DFT results

Task: estimate the DFT-HSE06 result for NaLiTaNbO6 (R3).
Answer: calculated band gap 4.41 eV

Q: What does DFT-r2SCAN give for a (010) slab of AlAsIn₂Sb₂ (Imm2) (13.2 Å slab)?
A: The surface energy is 0.47 J/m2.

Task: estimate the DFT-PBEsol result for Sb on the Ge site (Sb_{Ge}) (next to 2 Si and 2 Sn) in ordered Sn₀.₁₂₅Si₀.₃₇₅Ge₀.₅ (Amm2) (doped with 25% antimony and biaxially strained by +2.4% in the (001) plane).
Answer: lattice constant a 4.105 Å, lattice constant b 8.238 Å, lattice constant c 11.57 Å, mean distance from the doped site to its 4 nearest neighbours 2.681 Å and change in volume per atom 3.993 %

Q: What does DFT-r2SCAN give for AgIr₂Mn₉N₃ (P3̄m1)?
A: The density of states within about 0.4 eV of the Fermi level is 0.558 states/eV per atom, the spin polarisation near the Fermi level is -8.35 % and the largest spin moment on one atom is 3.502 μB.

Q: What does DFT-PBEsol give for a (100) slab of Ge₂NiPd (Pmn2₁) (7.0 Å slab)?
A: The mean distance to the nearest neighbour is 2.364 Å, the distance between the film's outermost nuclei is 5.239 Å and the shortest distance between two atoms is 2.286 Å.

Q: What does MS2 give for a neutral B vacancy in CoNiB (Fmmm) (under -2.4% of biaxial strain in the (100) plane ({001} on the underlying tetragonal axes), 24-atom cell, from the pure elements) (remark: doubtful: it includes the strain energy of another functional's geometry)?
A: The defect formation energy is 0.92 eV.

Q: What does DFT-r2SCAN give for a (101̄0) slab of Al₂Cu (P3̄m1) (9.8 Å slab)?
A: The calculated band gap is 0.00 eV.
When bulk Al2Cu (Al2Cu type, I4/mcm) is measured, the band gap is 0 eV (a metal, no gap).

Q: What does PBE+D3(BJ) give for As on the Te site (As_{Te}) (next to 3 Hf) in Hf₂Se₃Te₃Zr (Cm) (with 11.1% arsenic) (remark: doubtful: the average over energy may be far from the value at the Fermi level itself, and can even change the other way)?
A: The density of states within about 0.4 eV of the Fermi level is 0.241 states/eV per atom.

Q: What does DFT-PBEsol give for a neutral Li interstitial defect (Liᵢ) in ordered Ge₀.₅Si₂.₅N₄ (Pm) (28-atom host supercell, chemical potentials taken from the elemental phases)?
A: The defect formation energy is 1.76 eV.

Q: What does DFT-PBEsol give for Sn on the Mo site (Sn_{Mo}) (site 2 of 2) in delta-molybdenum mononitride (P6₃mc) (site fraction 1/16)?
A: The substitution energy is 4.88 eV.

Q: What does DFT-PBE give for a (112̄0) slab of BiIn₂ (P6̄m2) (8.1 Å slab)?
A: The density of states within about 0.2 eV of the Fermi level is 0.523 states/eV per atom.

Q: What does AM05 give for Fe on the Al site (Fe_{Al}) in AlAs₂GaIn₂P₂ (Fmm2) (site fraction 1/4) (remark: doubtful: the moment doesn't fit the electron count, so bands are partly filled on this k-mesh)?
A: The net spin moment of the cell is 4.487 μB and the largest spin moment on one atom is 3.278 μB.

Q: What does DFT-PBE give for N₂NbV (P3m1)?
A: The energy of formation is -0.81 eV/atom.

Task: estimate the PET-OMat-S+D3(BJ) (machine-learned potential) result for a sheet of InGaS2 (P-3m1) (1 layer).
Answer: cleavage energy 0.29 J/m2

Task: estimate the DFT-PBE result for a neutral Cu vacancy in TiCu (P-6m2) (36-atom cell, Cu-rich).
Answer: defect formation energy 1.08 eV

Q: What does DFT-PBEsol give for the (11-20) surface of InGaNAs (P3m1) (5.6 Å film)?
A: The surface energy is 0.69 J/m2.